r2SCAN+rVV10 run on (101) surface of non-polar orthorhombic (Pbcn) Hf0.5Zr0.5O2, with water at a chemical potential of -1.0 eV from a free molecule's energy at 0 K, lowest termination found (remark: not checked against measurements) finished: surface energy = 1.79 J/m², water coverage = 0 H2O per nm²
r2SCAN+rVV10 run on (111) face of ZrO2 in the polar o-phase (Pca2_1), polar axis c, with water at a chemical potential of -1.5 eV from a free molecule's energy at 0 K, lowest termination found, mean of both sides, with OH⁻ added on the polarization's positive face and H⁺ added on its negative one (remark: this method missed its lab check) finished: surface energy = 1.43 J/m²